LuSc2F9 (space group Cmmm, no. 65); PET-MAD-S 1.6 (machine-learned potential); lowest optical-branch frequency at the BZ center (negative for an imaginary mode) 13.37 cm⁻¹
AuBiPI (space group R3m, no. 160); PET-OMat-S (machine-learned potential) (remark: doubtful: it relaxed to a cell whose proportions differ from the given one's by over 8%); lowest optical-branch frequency at the BZ center (negative for an imaginary mode) 45.13 cm⁻¹
HfTiSiGeO8 (space group I-4m2, no. 119); SevenNet-0 (machine-learned potential); lowest optical-branch frequency at the BZ center (negative for an imaginary mode) 113.0 cm⁻¹
Mn6AlIn (space group Pm-3, no. 200); SevenNet-l3i5 (machine-learned potential); lowest optical-branch frequency at the BZ center (negative for an imaginary mode) 104.9 cm⁻¹
PtNiGeSi (space group Pm, no. 6); PET-OMat-S (machine-learned potential); lowest optical-branch frequency at the BZ center (negative for an imaginary mode) 63.10 cm⁻¹
CuInF4 (space group C2/m); PET-OMat-S+D3(BJ) (machine-learned potential); lowest optical-branch frequency at the BZ center (negative for an imaginary mode) -42.75 cm⁻¹
SiGe (space group P63mc), -4.5% biaxial strain in the (0001) plane; Tersoff (force field); lowest optical-branch frequency at the BZ center (negative for an imaginary mode) 79.92 cm⁻¹
TiCo2Pd (space group P4mm, no. 99); MACE-MPA-0 (machine-learned potential); lowest optical-branch frequency at the BZ center (negative for an imaginary mode) 102.6 cm⁻¹
Li5HfNAs2 (space group P4/mmm); GGA-PBEsol (remark: doubtful: two programs disagree under PBEsol); lowest optical-branch frequency at the BZ center (negative for an imaginary mode) -97.07 cm⁻¹
cubic LuH2, ε_biax = +0.75% in the (110) plane; PET-OMAD-S (machine-learned potential); lowest optical-branch frequency at the BZ center (negative for an imaginary mode) 1000 cm⁻¹
YGa2N3 (space group Cmcm); GGA-PBE; lowest optical-branch frequency at the BZ center (negative for an imaginary mode) -280.3 cm⁻¹
rock-salt CaSe (space group Fm-3m), +1.2% uniaxial strain along [111]; GGA-PBEsol; lowest optical-branch frequency at the BZ center (negative for an imaginary mode) 179.1 cm⁻¹; mean high-frequency relative permittivity 5.828; mean long-wavelength refractive index 2.414; birefringence n∥ − n⊥ relative to the optic axis 0.005; vs measured: unstrained CaSe (B1, Fm-3m): refractive index = 2.274 (at 589 nm); unstrained CaSe (rock-salt, Fm-3m): electronic permittivity = 5.1
TaZrC2 (space group R-3m, no. 166); PET-OMat-S (machine-learned potential); lowest optical-branch frequency at the BZ center (negative for an imaginary mode) 142.6 cm⁻¹
Ag5NiSn2 (space group Pm, no. 6); SevenNet-0 (machine-learned potential); lowest optical-branch frequency at the BZ center (negative for an imaginary mode) 51.41 cm⁻¹
Sr2CaMoO6 (space group Fm-3m, no. 225); GGA-PBEsol; lowest optical-branch frequency at the BZ center (negative for an imaginary mode) -188.8 cm⁻¹
HfSi (space group Cmmm, no. 65); GGA-PBEsol; lowest optical-branch frequency at the BZ center (negative for an imaginary mode) 97.17 cm⁻¹